- Ge4Si3C (space group #160), (11-20) slab, 9.4-Å-thick slab: PET-OMat-S (machine-learned potential) specific surface energy 0.5 J/m^2